According to r2SCAN ΔSCF on r2SCAN+rVV10 geometries, a C atom (bonded to 2 O and C) of intact adsorbed EtCOOH on O-covered Ir(111) (0.25 ML, fcc sites, 2×2) (coverage 0.98 per nm²) (remark: its lab check passed, but had no case like this; at best metastable, as a reacted form is lower) has a core-level C 1s binding energy (from the Fermi level, calibrated to one measured line) of 287.64 eV.
According to HSE06, a rhenium–hydrogen defect pair (Re(Mo)–H(i)) in 2H-MoS2 (P6_3/mmc) (2H polytype, at the measured lattice, charge 0, Cs symmetry) has a bond length H-S (at the defect) of 1.381 Å.
According to binary-encounter-Bethe (BEB) theory on G0W0 levels//ωB97X-D3(BJ), gaseous Pt(CO)2(CNMe) (name: dicarbonyl(methyl isocyanide)platinum) (remark: not checked against measurements) has a total electron-impact ionization cross section at 70 eV of 20.3 Å², a total electron-impact ionization cross section at 100 eV of 20.1 Å², a total electron-impact ionization cross section at 200 eV of 16.4 Å², a total electron-impact ionization cross section at 500 eV of 9.93 Å² and a total electron-impact ionization cross section at 1000 eV of 6.09 Å².
At the HSE06 on r2SCAN geometries level, a hydroxyl's O at interstitial H (charge -1; with two electrons trapped on metals) in amorphous InGaZnO4 (cooled at 3 K/ps) (remark: such values missed their lab check; a learned potential made the glass; some sites may ionize in a larger cell; some sites aren't minima in HSE06; most sites include a lasting rearrangement of the glass; most sites are probably less stable than at charge +1) shows a size of the quadrupole coupling C_Q of ¹⁷O (mean over the 4 sites where it's bonded to 1 In and 1 Zn) of 5.97 MHz.